Calculated properties

tetragonal TiFeRhAl (space group P4<sub>2</sub>/mmc, tetragonal) / r2SCAN / formation energy: -0.72 eV per atom
La2NpO4S (space group R-3m) / r2SCAN+U / formation energy: -3.55 eV per atom
trigonal MgBe<sub>2</sub>N<sub>2</sub> (space group P-3m1, trigonal) / r2SCAN / formation energy: -1.21 eV per atom
triclinic CuMnPt<sub>2</sub>O<sub>7</sub> (space group P-1, triclinic) / r2SCAN+U / formation energy: -0.99 eV per atom
monoclinic Mn<sub>2</sub>Al<sub>3</sub>Ge (space group P2<sub>1</sub>, monoclinic) / r2SCAN / formation energy: -0.16 eV per atom
tetragonal Sn(BF<sub>4</sub>)<sub>2</sub> (tin(II) tetrafluoroborate) (space group P4/nnc, tetragonal) / HSE06+D3 / formation energy: -2.83 eV per atom
tetragonal Mg<sub>19</sub>CoO<sub>20</sub> (space group P4/mmm, tetragonal) / r2SCAN+U / formation energy: -2.96 eV per atom
Zn3Si2As6H4 (space group I212121) / r2SCANh / formation energy: -0.16 eV per atom
tetragonal SrCaF (space group P4/nmm, tetragonal) / r2SCAN / formation energy: -2.07 eV per atom
orthorhombic Li<sub>3</sub>Ti<sub>3</sub>V<sub>2</sub>Co<sub>5</sub>Ge<sub>5</sub> (space group Imm2, orthorhombic) / r2SCAN+rVV10 / formation energy: -0.47 eV per atom
monoclinic Hg<sub>2</sub>Se<sub>3</sub>S (space group P2<sub>1</sub>, monoclinic) / r2SCAN+rVV10 / formation energy: -0.08 eV per atom
CaWO4 (space group P2/c) / r2SCAN / formation energy: -2.84 eV per atom; vs lab value: CaWO4 (I41/a): formation enthalpy -1624 kJ/mol (298 K)